* CsCuO (Cmcm): r²SCAN with independent particles and HSE06's gap spread of the onset of absorption between polarisations 1.43 eV
* titanium trisulfide (TiS₃) (P2₁/m): r²SCAN+D4 with independent particles and HSE06's gap spread of the onset of absorption between polarisations 0.34 eV
* germanium disulfide (GeS₂) (Pbam), gap: HSE06, wavelength: 589, thickness: 500: r²SCAN with independent particles and HSE06's gap spread of the onset of absorption between polarisations 0.81 eV, absorption coefficient at 589 nm 0.00 per μm, limiting solar efficiency of a film 500 nm thick 6.7 %, electronic permittivity by independent particles 5.27
* MoSe₄W (Pmma): r²SCAN+D4 with independent particles and r²SCAN+D4's gap spread of the onset of absorption between polarisations 0.85 eV
* F₃LiRa (Pm-3m), gap: HSE06, wavelength: 193, thickness: 500: r²SCAN with independent particles and HSE06's gap spread of the onset of absorption between polarisations 0.00 eV, absorption coefficient at 193 nm 0.00 per μm, electronic permittivity by independent particles 2.50, Abbe number 100.4
* KNa7Be4I16 (Pm), gap: HSE06, wavelength: 589, thickness: 500: r²SCAN+rVV10 with independent particles and HSE06's gap spread of the onset of absorption between polarisations 0.02 eV, absorption coefficient at 589 nm 0.00 per μm, limiting solar efficiency of a film 500 nm thick 0.0 %, electronic permittivity by independent particles 3.45, Abbe number 26.6
* sodium hexafluorohafnate (Na₂HfF₆) (P-31m), gap: HSE06, wavelength: 589, thickness: 500: r²SCAN with independent particles and HSE06's gap spread of the onset of absorption between polarisations 0.16 eV, absorption coefficient at 589 nm 0.00 per μm, electronic permittivity by independent particles 2.04, Abbe number 92.0
* H₂K₂Pd (Fdd2), gap: HSE06, wavelength: 589, thickness: 500: r²SCAN with independent particles and HSE06's gap spread of the onset of absorption between polarisations 0.42 eV, absorption coefficient at 589 nm 0.00 per μm, limiting solar efficiency of a film 500 nm thick 14.2 %, electronic permittivity by independent particles 3.99
* Na₁₂S₁₂SiTi₂ (P-42₁c), gap: HSE06, wavelength: 589, thickness: 500: r²SCAN with independent particles and HSE06's gap spread of the onset of absorption between polarisations 0.15 eV, absorption coefficient at 589 nm 0.00 per μm, electronic permittivity by independent particles 4.16, Abbe number 14.4
* K₁₂S₁₂SiTi₂ (P-42₁c), gap: HSE06, wavelength: 589, thickness: 500: r²SCAN with independent particles and HSE06's gap spread of the onset of absorption between polarisations 0.09 eV, absorption coefficient at 589 nm 0.00 per μm, electronic permittivity by independent particles 3.70, Abbe number 16.7
* PbCl2-type thorium dioxide: an independent-particle absorption spectrum (r²SCAN, shifted to HSE06's gap) spread of the onset of absorption between polarisations 0.10 eV, absorption coefficient at 589 nm 0.00 per μm, birefringence at 589 nm 0.025, calculated height of the onset of absorption above the band gap 0.45 eV
* BBaHO₃ (P2₁/c), gap: HSE06, wavelength: 589, thickness: 500: r²SCAN with independent particles and HSE06's gap spread of the onset of absorption between polarisations 0.59 eV, absorption coefficient at 589 nm 0.00 per μm, electronic permittivity by independent particles 2.90, Abbe number 63.3